Computed values

We ran rev-vdW-DF2 on r²SCAN+rVV10 geometries on isolated Ca atom on suspended pristine graphene (remark: the same calculation in r2SCAN+rVV10 missed its lab check; may not be converged) and found that its binding energy at the most stable site, relative to the free atom (positive = bound) is 0.91 eV and its saddle-point energy for permeation relative to the free atom is 9.87 eV.

We ran RPBE//r²SCAN+rVV10 on the removal of one surface atom as RuBr4(g) on Br-adsorbed Ru(0001) (θ = 15.9 Br/nm², initially adsorbate-free surface) (A = 0.76 nm² per surface cell) (remark: not checked against measurements; a rebuilt layer, which a real surface needn't reach; an upper bound; r2SCAN+rVV10's magnetism here may be an artefact) and found that its E_removal (easiest site found, any ligands from the surface) is 0.31 eV.

When the Σ3 [1-10] asymmetric tilt CSL boundary joining the (441) and (225) planes in diamond-cubic silicon is calculated with DFT (r2SCAN) (remark: not checked against measurements), the γ_GB is 0.460 J m-2 and the excess volume per unit area is 0.05 Å.

When the point defect Oᵢ in titanium disilicide (Fddd, #70) (O at its most stable position, relative to O₂ gas) is calculated with RPBE on rescaled r²SCAN geometries (remark: not checked against measurements), the solution energy without ZPE correction is -0.53 eV and the impurity solution energy after r2SCAN zero-point correction is -0.50 eV.